Computed values

At the DFT-PBEsol level, the point defect Y_In^× (12-fold site) in YFeIn5 [P4/mmm] (28-atom cell, from the pure elements) shows a formation energy of 0.36 eV.

At the hybrid DFT (HSE06) level, the point defect La_Ca in Sr2CaTaO6 [P21/c] (1 in 4) shows a substitutional energy of -4.21 eV.

At the DFT (r2SCAN) level, a (100)-oriented surface of IrZn8 [I4/mmm] (8.1 Å film) shows a ⟨dNN⟩ of 2.599 Å, a film thickness (nucleus to nucleus) of 6.850 Å and a shortest interatomic distance of 2.571 Å.

According to DFT (r2SCAN), the point defect Cd_Pd (site 1 of 2) in D022 NbPd3 (1 in 27) has a N(E) within ~0.4 eV of EF of 0.494 states/eV per atom.